Ga<sub>2</sub>B<sub>5</sub>P<sub>6</sub>Sb (R3m), neutral Ga monovacancy (V<sub>Ga</sub>) (4-fold site), 42-atom supercell, referenced to the pure elements by r2SCAN meta-GGA => defect formation energy 2.13 eV
VTa<sub>4</sub>NbC<sub>6</sub> (P3m1), neutral Nb monovacancy (v<sub>Nb</sub>), 48-atom supercell, referenced to the pure elements by DFT-LDA (remark: doubtful: it includes the strain energy of another functional's geometry) => defect formation energy 5.02 eV
MgLa<sub>2</sub>Pt<sub>3</sub>Zn<sub>4</sub> (P-4m2), neutral Zn self-interstitial (Zn<sub>i</sub>), 30-atom supercell, referenced to the pure elements by SOGGA (remark: doubtful: it includes the strain energy of another functional's geometry) => defect formation energy 0.52 eV
AgAu<sub>2</sub>InSb<sub>2</sub> (P-4m2), neutral In monovacancy (V<sub>In</sub>), 24-atom supercell, referenced to the pure elements by SevenNet-l3i5 (machine-learned potential) => defect formation energy 0.30 eV